Calculated properties

ISiTe (C2/m) was studied in r2SCAN+rVV10, where its number of electrons in occupied 3p states per Si atom equals 2.5, its number of electrons in occupied 5s states per Te atom equals 1.8, its VBM-referenced center of mass of the occupied Te 5s partial DOS equals -10.81 eV, its number of electrons in occupied 5p states per Te atom equals 4.2, its VBM-referenced center of mass of the occupied Te 5p partial DOS equals -2.27 eV and its number of electrons in occupied 5p states per I atom equals 5.1.
Within r²SCAN, AgGe$_2$Zr$_2$ (P4/mbm) is found to have a number of electrons in occupied 4d states per Zr atom of 3.2, a centre of gravity of the occupied Zr 4d states with respect to the Fermi energy of -2.49 eV, a number of electrons in occupied 4d states per Ag atom of 9.7, a centre of gravity of the occupied Ag 4d states with respect to the Fermi energy of -5.55 eV, a number of electrons in occupied 4s states per Ge atom of 1.3 and a centre of gravity of the occupied Ge 4s states with respect to the Fermi energy of -9.68 eV.
Within r²SCAN, AlPd$_4$Sn$_2$Sr (R-3m) is found to have a number of electrons in occupied 5p states per Sn atom of 2.9 and a centre of gravity of the occupied Sn 5p states with respect to the Fermi energy of -3.10 eV.
Within r²SCAN, Sc3CoAs2 (Pnma) is found to have a number of electrons in occupied 4p states per As atom of 4.0 and a centre of gravity of the occupied As 4p states with respect to the Fermi energy of -3.97 eV.
BrCdO$_4$Tc (C2/m) was studied in r²SCAN, where its number of electrons in occupied 4p states per Br atom equals 5.6 and its VBM-referenced center of mass of the occupied Br 4p partial DOS equals -1.06 eV.
Within r²SCAN, bismuth orthoborate (BiBO$_3$) (P2$_1$/c) is found to have a number of electrons in occupied 2p states per O atom of 5.0 and a VBM-referenced center of mass of the occupied O 2p partial DOS of -3.41 eV.
RbSr2AtO6 (R-3) was studied in r²SCAN, where its number of electrons in occupied 4p states per Rb atom equals 6.0, its VBM-referenced center of mass of the occupied Rb 4p partial DOS equals -8.82 eV, its number of electrons in occupied 6p states per At atom equals 1.5, its VBM-referenced center of mass of the occupied At 6p partial DOS equals -4.82 eV, its number of electrons in occupied 2p states per O atom equals 5.1 and its VBM-referenced center of mass of the occupied O 2p partial DOS equals -1.46 eV.
PaIrSn (F-43m) was studied in r²SCAN, where its number of electrons in occupied 5s states per Sn atom equals 1.3, its VBM-referenced center of mass of the occupied Sn 5s partial DOS equals -7.42 eV, its number of electrons in occupied 5p states per Sn atom equals 2.6 and its VBM-referenced center of mass of the occupied Sn 5p partial DOS equals -2.55 eV.